{"compound": "Ti3GaAl2", "system": "thin (100)-oriented layer, ~8 Å thick ({112} of the parent tetragonal lattice)", "method": "DFT (PBEsol)", "unit-cell parameter a [Å]": 3.932, "cell parameter along the b axis [Å]": 5.619, "average nearest-neighbor distance ⟨dNN⟩ [Å]": 2.748, "out-of-plane distance between the outermost atoms [Å]": 7.120}